Calculated properties

compound & space group & system & functional & remark & energy of the pair relative to the two isolated defects [eV] \\
\hline
Pb$_{7}$SbS$_{8}$ & Cm & far configuration & GGA-PBE & doubtful: it includes the strain energy of another functional's geometry & -0.061 \\
Ga$_{2}$B$_{4}$GeP$_{5}$ & P3m1 & far configuration & MACE-MPA-0 (machine-learned potential) & - & 0.223 \\
Si$_{6}$CN$_{7}$ & Pm & two dopants in close proximity & DFT-LDA & doubtful: it includes the strain energy of another functional's geometry & -0.076 \\
In$_{3}$Al$_{6}$CN$_{8}$ & P1 & two dopants in close proximity & PBE+D3(BJ) & doubtful: it includes the strain energy of another functional's geometry & -0.871 \\
In8RuP6As3 & Cm & far pair & GGA-PBE & doubtful: it includes the strain energy of another functional's geometry & -0.204 \\
BiSi15 & P1 & far pair & DFT-LDA & - & 0.134 \\
Si$_{7}$P & R-3m & two dopants in close proximity & r2SCAN meta-GGA & doubtful & 0.018 \\
Si$_{6}$ON$_{7}$ & Pm & two dopants in close proximity & GGA-PBEsol & - & -2.082 \\
Al$_{2}$B$_{12}$CN$_{13}$ & P1 & two dopants in close proximity & r2SCAN+rVV10 & doubtful: it includes the strain energy of another functional's geometry & -1.018 \\
Sn$_{2}$Re$_{2}$AsS$_{7}$ & P3m1 & two dopants in close proximity & r2SCAN meta-GGA & doubtful: it includes the strain energy of another functional's geometry & 0.148 \\
Ge15P & R-3m & close pair & r2SCAN meta-GGA & doubtful: it includes the strain energy of another functional's geometry & -0.275 \\
Hf$_{12}$As$_{2}$S$_{19}$Se$_{3}$ & P1 & far configuration & r2SCAN+D3(BJ) & - & -0.104 \\
Ga$_{3}$Al$_{9}$O$_{16}$N$_{2}$ & P1 & middle dopant–dopant configuration & DFT-LDA & doubtful: it includes the strain energy of another functional's geometry & 0.207 \\
Re$_{18}$SeN$_{5}$ & P1 & two dopants in close proximity & PET-MAD-S 1.6 (machine-learned potential) & - & -0.430 \\
Ge$_{3}$Sc$_{6}$Sb$_{6}$As$_{2}$Te$_{19}$ & P31m & middle dopant–dopant configuration & PET-OMat-S (machine-learned potential) & doubtful: it includes the strain energy of another functional's geometry & 0.073 \\
Sr$_{6}$Si$_{4}$Sb$_{7}$Se & P1 & far configuration & rev-vdW-DF2 & doubtful: it includes the strain energy of another functional's geometry & -0.012 \\